non-crystalline ZrSiO4, reaction Si-O + H2O → Si-OH + H-O of one molecule with one Si-O bond, Si–O scission at a site chosen as representative, 1.58 Å bond, target Si bound to 4 O, leaving-group O shared by 1 Si and 1 Zr with a bridging angle of 140°
functional: transition-state theory on r²SCAN+rVV10
remark: not checked against measurements; a learned potential made the glass; other bonds change too; the search is unsure in glasses with a metal; includes the molecule's move from another atom, where it may react more easily; the attacked bond doesn't fully break; no tunnelling or back reaction
log10 of the rate constant in s⁻¹ (once the molecule is beside the bond, 400 °C): -2.1
log10 of the rate constant in s⁻¹ (once the molecule is beside the bond, 900 °C): 4.4

methylated amorphous SiO2 (a model of SiOCH), with 2.8 Si-CH3 and 1.4 OH per nm², reaction [C2H3O2]* + Ru(EtCp)2 → EtCp* + [C2H3O2]Ru(EtCp) (Ru(EtCp)2 = bis(ethylcyclopentadienyl)ruthenium) at a full inhibitor layer of acetic acid (bound by AcOH + OH* → C2H3O2* + H2O; 0.7 per nm²), 1.45 nm² cell, gas at 10 Pa
functional: transition-state theory on HSE06-D3(BJ)//r²SCAN+rVV10
remark: not checked against measurements; a higher saddle may lie on the way; from a constrained structure, not a true saddle; one patch of a glass that a learned potential made; the slab may have a lower form; with estimated vibrations
log10 of the net rate per site in s⁻¹, ignoring competing reactions (150 °C): -31.2
log10 of the net rate per site in s⁻¹, ignoring competing reactions (250 °C): -25.5
log10 of the net rate per site in s⁻¹, ignoring competing reactions (350 °C): -21.6